Computed values

1. Ca3InGa [Cmcm]: r2SCAN density of states within about 0.2 eV of the Fermi level 0.462 states/eV per atom